{"compound": "diamond cubic Si", "space_group": "Fd-3m, cubic", "system": "substitutional germanium next to substitutional zinc (Ge_Si–Zn_Si), charge +1, spin 3/2, about C3v symmetry, nucleus: Ge with 3 Si at 2.39 Å and 1 Zn at 2.49 Å, part of the defect, 2.49 Å from the atom with the most spin", "method": "PBEsol on HSE06 geometries", "remark": "the ground state is unsure; probably depends on the cell's size; sensitive to the k-mesh", "local spin population from Voronoi analysis [electrons]": 0.178}